| Formula | Space group | Functional | me* [mₑ] |
|---|---|---|---|
| SnCd2Zn4O8 | #139 | r2SCAN | 0.20 |